Simulation summary

Formula, Symmetry, Theory, Remark, Energy of mixing from GeSi2N4 and ZrSi2N4 in the Pm structure [meV/atom]
ZrGeSi4N8, Pm, GFN1-xTB (tight binding), doubtful: the cell and its end members may not have kept one structure, -187.7